Q: What does LAK on r2SCAN+rVV10 geometries give for 2H-MoSe2:Re (P63/mmc, 12.5% Mo-site substitution, [Re] = 2.0×10²¹ cm⁻³) (periodically doped bulk layered solid, neutral dopants, cell held at the pristine r2SCAN+rVV10 size and shape, no spin-orbit interaction) (remark: not checked against measurements)?
A: The mean energy of the majority-spin Re d level in the conduction band (above the valence band edge) is 1.11 eV, the bottom of the majority-spin Re d level in the conduction band (above the valence band edge) is 0.630 eV, the top of the majority-spin Re d level in the conduction band (above the valence band edge) is 1.34 eV, the filling of the majority-spin Re d level in the conduction band is 44 % and the share on Re of the majority-spin Re d level in the conduction band is 32 %.